1. Rh₂SeSBr₂ (Cm): HSE06 theoretical band gap 1.8 eV
2. Fe3Co2Pt4 (C2/m): HSE06 theoretical band gap 0.0 eV
3. FeAmI₆ (C2/m): HSE06 theoretical band gap 0.9 eV
4. Sc₈As₃PS₄ (R3̄m): r²SCAN theoretical band gap 0.0 eV
5. GaAl3P4 (P-43m): HSE06 theoretical band gap 2.3 eV
6. CrCo₆Ga₅ (Cmmm): r²SCAN theoretical band gap 0.0 eV
7. CoPd2Cu (R-3m): HSE06 theoretical band gap 0.0 eV
8. Sr₈Bi₅Te (I4̄): r2SCAN+rVV10 theoretical band gap 0.0 eV